Simulation summary

Task: estimate the transition-state theory on optB88-vdW//r2SCAN+rVV10 result for bis(cyclopentadienyl)dihydridomolybdenum adsorbed on Cu2O(100) with 5.6 bridging OH/nm² (model of native copper oxide) (1.43 nm² surface unit cell) (remark: not checked against measurements).
Answer: kB T² d ln k_des/dT for molecular desorption at 250 °C 0.95 eV, base-10 logarithm of the rate constant for desorption of the intact molecule in s⁻¹ at 150 °C 5.7, base-10 logarithm of the rate constant for desorption of the intact molecule in s⁻¹ at 250 °C 7.9, base-10 logarithm of the rate constant for desorption of the intact molecule in s⁻¹ at 350 °C 9.4 and base-10 logarithm of the rate constant for desorption of the intact molecule in s⁻¹ at 450 °C 10.4

Q: What does HISS give for oxygen vacancy occupied by two hydrogen atoms in low-density amorphous InGaZnO4 (4.75 g/cm³) (8 sampled electron trap sites, EF at the CBM) (remark: a learned potential made the glass; not checked against measurements)?
A: The percentage of sites whose stable charge state is 0 is 62 % and the percentage of sites whose stable charge state is +2 is 38 %.

Q: What does RPBE//rev-vdW-DF2 give for atomic Si on Rh(211) (remark: the same calculation in rev-vdW-DF2 missed its lab check)?
A: The formation energy with SiH4(g) and H2(g) as reference states is -2.06 eV.

Q: What does optB88-vdW//rev-vdW-DF2 give for *CH3CHCH3 → *CH3CCH3 + *H on Al3Ti(110) (Al-terminated) (remark: not checked against measurements)?
A: The energy of reaction with all species adsorbed separately is 0.44 eV.

Q: What does LDA on r2SCAN+rVV10 geometries give for a free-standing (100) film of 6 cation layers cut from polar orthorhombic (Pca21) Hf0.5Zr0.5O2 (polar axis c, Hf and Zr in alternate planes, 1×2 cell, bare, doped with 1 Ti for Hf per 51 Å² cell, dopants in the middle layers) (remark: not checked against measurements; the doped film is only metastable)?
A: The E_sol vs. TiO2 (rutile, consumed) and HfO2 (monoclinic, released) is 0.062 eV per Ti.

Task: estimate the PBEsol on rescaled r2SCAN geometries result for interstitial P in CuAl2 in I4/mcm (under 1 bar each of PH3 and H2, if no compound forms) (remark: not checked against measurements).
Answer: log10 of the phosphorus solubility (atoms per host atom) at 100 °C -11.8, log10 of the phosphorus solubility (atoms per host atom) at 400 °C -6.0 and log10 of the phosphorus solubility (atoms per host atom) at 800 °C -3.2

Task: estimate the optB88-vdW//rev-vdW-DF2 result for the splitting of adsorbed Ta(NH)F4 into adsorbed TaNF4 and one hydrogen adatom on the nitrogen-terminated (10-11) plane of epsilon-phase TaN (remark: this method puts whole depositions too far uphill).
Answer: energy of reaction with all species adsorbed separately -0.94 eV

Q: What does r2SCAN+rVV10 give for a bilayer of WSSe (S-W-Se from the bottom) on WSSe (Se-W-S from the bottom) sliding from AbA BcB to AbA CaC stacking (sites labeled bottom to top, uppercase for anions and lowercase for cations) (remark: this method missed its lab check)?
A: The shear domain-wall width w from the Frenkel-Kontorova (FK) model is 4.32 nm.

Q: What does DFT (r2SCAN) give for vacancy-mediated vanadium diffusion on the Mo sublattice in Mo in #229 (path: the lowest for long-range travel) (remark: a rival form or path lies close; the same calculation in PBEsol missed its lab check)?
A: The lowest principal component of the activation elastic dipole tensor, transition state minus the orientation average of the ground state (positive if the crystal expands) is -1.6 eV, the intermediate principal value of the saddle-point elastic dipole tensor relative to the orientation-averaged ground state (positive = expansive) is 4.1 eV and the largest eigenvalue of ΔPij = Pij(saddle) − ⟨Pij(ground state)⟩ averaged over orientations (positive for lattice expansion) is 4.1 eV.

Task: estimate the DFT (PBEsol) result for Pca2_1 HfO2:W with 6.25% W and 3.12% charge-compensating vacancies, both on the cation sublattice (zero stress, single Hf29W2O64 SQS cell, homogeneous polarization switching with polar and spacer layers interchanged) (remark: the same calculation in r2SCAN+rVV10 missed its lab check; real films switch at far lower fields).
Answer: intrinsic coercive field from the maximum slope of the switching path, forward 13.1 MV/cm and intrinsic coercive field from the maximum slope of the switching path, backward 12.2 MV/cm

Q: What does ωB97M-V//r2SCAN+rVV10 give for the ligand transfer F* + Hacac → acac* + HF, which hands acac to a top Si atom (originally bonded to 3 O and 1 F) on α-cristobalite SiO2(101) with 4.9 F per nm² (1.63 nm² cell) (remark: not checked against measurements)?
A: The adsorption energy of the reactant in the initial state, negative when bound is -0.56 eV, the ΔE from separated reactants to adsorbed products, prior to desorption is 0.24 eV and the reaction energy from the separated reactants to the separated products, in the surface's lowest form found is 0.33 eV.

Q: What does ωB97M-V//ωB97X-D3(BJ) give for the gas-phase dissociative electron attachment e⁻ + AlMe3(PH3) → AlMe2(PH3) + CH3⁻ (remark: not checked against measurements)?
A: The 0 K thermochemical limit for the reaction is 3.62 eV.

Task: estimate the ωB97M-V/SMD//B3LYP-D4 result for the aqueous cleavage of the Si-F bond of Si(OSiH3)3-F (a cluster model of fluorinated SiO2) by water (3 further explicit waters, in pure water, associative path) (remark: this method missed its lab check).
Answer: electronic energy of the entrance-channel complex relative to the separated-reactant asymptote -32.6 kJ mol⁻¹, ΔE_elec of TS1 (Si-O formation) vs. separated reactants -10.7 kJ mol⁻¹, first-intermediate (adduct) electronic energy relative to the free reactants -26.8 kJ mol⁻¹, electronic energy of the second saddle point (3 H transferred) relative to the separated-reactant asymptote 7.9 kJ mol⁻¹, ΔE_elec of INT2 (adduct) vs. separated reactants -9.1 kJ mol⁻¹ and ΔEel of the H-transfer transition state TS3 vs. separated reactants -3.4 kJ mol⁻¹

Q: What does DFT (r2SCAN) give for an O atom (bonded to 2 Ga and 1 Zn; 2.84 Å from the defect) at interstitial H (charge +1; as a hydroxyl; nearest metals Zn at 2.4 Å, Zn at 2.5 Å, Zn at 2.7 Å, Ga at 3.1 Å and Ga at 3.1 Å) in amorphous indium gallium zinc oxide with an atomic ratio of In:Ga:Zn = 1:2:1 (remark: such values missed their lab check; a learned potential made the glass)?
A: The electric quadrupole coupling constant C_Q of the O-17 nucleus is 4.94 MHz and the EFG asymmetry parameter η is 0.81.

Task: estimate the r2SCAN+rVV10//rev-vdW-DF2 result for CHCHCHC* dissociation into CHCHC* and CH* on Ru(10-11) (remark: the same calculation in rev-vdW-DF2 missed its lab check).
Answer: ETS − EIS, with the adsorbed reactant as initial state 0.78 eV

Q: What does HSE06 ΔSCF on r2SCAN+rVV10 geometries give for a B atom (bonded to 3 Cl, and to O of the surface) of intact adsorbed BCl3 on clean m-HfO2(-111) (coverage 0.76 × 10¹⁴ cm⁻²) (remark: not checked against measurements)?
A: The ΔBE(B 1s) vs. gas-phase BCl3 (reference B bonded to 3 Cl) is -2.11 eV.

Q: What does ωB97X-D3(BJ) give for a protonolysis intermediate (IrF6 + HI → IrF5I + HF, gas phase) (quartet, whose only reacting bonds are the old Ir-F and the new H-F)?
A: The Ir–F separation for the bond that undergoes scission in the reaction is 2.10 angstrom, the Mayer bond order of the reaction's scissile Ir–F bond is 0.35, the H–I separation for the bond that undergoes scission in the reaction is 2.18 angstrom, the Mayer bond order of the reaction's scissile H–I bond is 0.29, the Ir-I bond distance (bond that forms during the reaction) is 3.99 angstrom and the Ir–I Mayer BO (bond made in the reaction) is 0.00.

Task: estimate the hybrid DFT (HSE06) result for interstitial B in normal spinel MgAl2O4 (remark: a lower state may be missing; a charge may not be stable; the host's gap may be too narrow; this method missed its lab check).
Answer: (-2/-3) CTL above the VBM 7.18 eV and (-2/-3) CTL below the CBM 0.00 eV

Task: estimate the r2SCAN-D4//ωB97X-D3(BJ) result for the gas-phase dissociative ionization e⁻ + Si2H5(NiPr2) → SiH3SiH2NCH(CH3)2⁺ (rearranged) + iPr + 2 e⁻ (parent molecule: (diisopropylamino)disilane) (remark: not checked against measurements).
Answer: 0 K thermochemical limit for the reaction 7.72 eV

Q: What does DFT (r2SCAN) give for a Ga atom (bonded to 4 O; 3.84 Å from the defect) at an O vacancy (charge 0; the missing O was bonded to 1 Ga and 3 Zn; nearest metals Zn at 1.3 Å, Zn at 1.6 Å, Zn at 1.8 Å, Ga at 2.3 Å and Zn at 3.3 Å) in amorphous gallium zinc oxide with an atomic Ga:Zn ratio of 1:5 (remark: not checked against measurements; a learned potential made the glass; with the core hole its sign may differ)?
A: The initial-state Ga 1s binding energy relative to the average for gallium in the defect-free film is -0.50 eV and the initial-state Ga 1s core-level shift (CLS) from the same atom's binding energy in the pristine structure is 0.03 eV.

Q: What does rev-vdW-DF2 give for the band of the Si-Cl stretch of Cl bonded to Si (one mode per cell) at the reacting site before the step SiH2Cl* → SiH* + HCl(g) (at two bonded surface atoms (Ge-SiH2Cl and Ge-H)) on otherwise hydrogen-terminated Si(110) surface (1.3 nm² supercell) (remark: not checked against measurements)?
A: The out-of-plane IR intensity per cell is 29 km/mol.

Q: What does DFT (r2SCAN) give for a Si-on-B substitution in cubic BN (ground-state structure at each charge state q) (remark: not checked against measurements)?
A: The Ω_rel for q = -1 with EF at the valence-band maximum is 10.5 Å3, the Ω_rel for q = -1 with EF at the conduction-band minimum is 9.9 Å3, the minimum dE_f/dε over defect orientations for biaxial tensile strain in the (001) plane, q = -1, EF at the VBM is -404 meV/%, the maximum dE_f/dε over defect orientations for biaxial tensile strain in the (001) plane, q = -1, EF at the VBM is -398 meV/%, the strain derivative of the defect formation energy for uniaxial stress along [110] (tensile strain positive), charge state -1, EF at the VBM, minimum over defect orientations is -273 meV/% and the upper limit over orientations of the formation energy vs. tensile strain slope, uniaxial stress along [110], charge -1, Fermi energy at the valence band edge is -128 meV/%.

Task: estimate the transition-state theory on r2SCAN+rVV10 result for the reaction N-H* + Hf(OiPr)4 → N-Hf(OiPr)3* + iPrOH (Hf(OiPr)4 = tetraisopropoxohafnium) at a full inhibitor layer of acetylacetone (enol) (bound by Hacac + NH2* → C5H7O2* + NH3; 3.4 per nm²), less one molecule per cell, on amorphous Si3N4 with 4.3 NH2 and 4.3 NH per 100 Å² of surface (surface cell area 1.16 nm², p = 10 Pa) (remark: not checked against measurements; crowded by its periodic images; from a constrained structure, not a true saddle; its edge-sharing tetrahedra may be unusually reactive; one patch of a glass that a learned potential made; the slab has a lower form; with estimated vibrations).
Answer: log10 of net reaction events per site per second at 150 °C, disregarding competing reactions -22.4, log10 of net reaction events per site per second at 250 °C, disregarding competing reactions -19.3 and log10 of net reaction events per site per second at 350 °C, disregarding competing reactions -17.2

Q: What does r2SCAN+rVV10 give for the band of the skeletal bend at Zr bonded to seven O (mixed with the skeletal bend at Mo bonded to Cl and four O; 3 modes per cell) at the reacting site after the step O-H* + MoO2Cl2 → O-MoO2Cl* + HCl on hydroxylated monoclinic ZrO2(-111), with 4.5 bridging OH per nm² (1.3 nm² cell) (remark: not checked against measurements; the product may have lower forms; less sure, as it couples to atoms that were held)?
A: The out-of-plane IR intensity per cell is 17 km/mol.

Q: What does HSE06 on r2SCAN+rVV10 geometries give for Pca2₁ HfO2 with 6.25% Al on cation sites, compensated by vacancies on 1.56% of O sites ((111) film, equibiaxial strain 0%, one SQS realization, cell contents Hf30Al2O63) (remark: not checked against measurements)?
A: The calculated band-gap energy (counting any defect levels) is 5.40 eV.

Task: estimate the HSE06 (relaxed in HSE06) result for substitutional F on the O site in amorphous In-Zn-O (In:Zn = 2:1) (fourfold oxygen site, bonds before substitution 2.11, 2.14 and 2.16 Å to In and 2.39 Å to Zn, εF at the CBM, ½F2 and ½O2 as references) (remark: a learned potential made the glass; not checked against measurements; one site in one model).
Answer: energy of formation for charge state +1 -2.04 eV

Q: What does LAK + Boltzmann transport give for clean Si-terminated IrSi(100) surface (MnP-type structure) (cut leaving the top layer 1.00 Å over a (Ir) layer, smallest surface repeat unit) (remark: the same calculation in r2SCAN missed its lab check on pure metals)?
A: The complement of the specularity parameter, 1 - p (0 for specular scattering) is 0.318, the surface-scattering contribution to the resistivity–thickness product per surface, thick-film limit, averaged over current directions is 6.98 μΩ cm nm, the thickness-normalized surface resistivity contribution, Δρ·t per surface, thick film, [010] current direction is 0.36 μΩ cm nm, the thickness-normalized surface resistivity contribution, Δρ·t per surface, thick film, [001] current direction is 13.54 μΩ cm nm, the 1 - p, unrelaxed (0 for a specular surface) is 0.122 and the Δρ·d per surface, thick-film limit, p = 0 is 21.93 μΩ cm nm.

Task: estimate the hybrid DFT (HSE06) result for an In vacancy in zinc-blende InP in #216 (charge -2, spin 1/2, about C3v symmetry, nucleus: P with 3 In at 2.56 Å, with the most spin) (remark: the isotropic part lacks core polarization).
Answer: ³¹P A-tensor principal component of least magnitude 81.4 MHz, median-magnitude eigenvalue of A(³¹P) 81.4 MHz and largest-magnitude eigenvalue of A(³¹P) 794 MHz

Q: What does harmonic transition-state theory on RPBE//rev-vdW-DF2 give for Ir(CH2CHCH2)(CH2CHCH)* dissociation into Ir(CH2CHCH2)* and CH2CHCH* on Ir(211)?
A: The log10 of the rate constant of the forward reaction in s⁻¹ at 200 °C is 8.9, the log10 of the rate constant of the forward reaction in s⁻¹ at 300 °C is 9.6, the log10 of the rate constant of the forward reaction in s⁻¹ at 400 °C is 10.2 and the log10 of the reverse rate constant in s⁻¹ at 300 °C, per site at unit coverages is 4.4.

Q: What does HISS give for near-interface trivalent silicon (two Si back bonds, one O back bond), HfO2/SiO2 bilayer on Si(001) (0.6 Å into the Si from interface 1, the upper (001) face of Si against SiO2, total charge 0, reaction: Si• + HF → Si-F + H) (remark: one path at one site in one model; the molecule starts bonded to another atom; the released atom ends up bonded, not free; not checked against measurements)?
A: The relative energy of the initial state (zero: separated neutral dangling bond and HF gas molecule) is -0.91 eV.

Q: What does HSE06 (partly with r2SCAN force constants) + T-matrix and Boltzmann transport give for interstitial N in cubic BAs ([defect] = 1×10²⁰ cm⁻³, q = -1, ignoring scattering from mobile carriers) (remark: the same calculation in r2SCAN missed its lab check on dopants that give free carriers; from a small supercell, whose images affect the defect strongly; rough, as an atom is too loosely held to be harmonic; rough, as it relaxed to another structure than r2SCAN's; that move may be an artifact of one k-point; rough, as its distortion may be an artifact of one k-point)?
A: The 300 K lattice thermal conductivity with phonon MFPs boundary-limited to 20 nm is 20.3 W m⁻¹ K⁻¹, the 300 K lattice thermal conductivity with phonon MFPs boundary-limited to 100 nm is 58.2 W m⁻¹ K⁻¹ and the 300 K lattice thermal conductivity with phonon MFPs boundary-limited to 1000 nm is 125 W m⁻¹ K⁻¹.

Q: What does scalar-relativistic CCSD(T) give for a single gas-phase pair of neutral Ar and Ni atoms (CM-frame energies, classical scattering off the repulsive wall of the lowest electronic state found) (remark: not checked against measurements; less sure, as one determinant describes the pair poorly)?
A: The diffusion cross section at 100 eV is 3.01 Å², the diffusion cross section at 300 eV is 1.80 Å², the diffusion cross section at 1000 eV is 0.970 Å² and the diffusion cross section at 3000 eV is 0.465 Å².